La2Lu2S4TeSe in C2, no. 5 | r²SCAN+D4+SOC (remark: doubtful: the cell and its end members may not have kept one structure) | mixing enthalpy with respect to C2/m Lu4S4TeSe and C2/m La4S4TeSe 31.24 meV/atom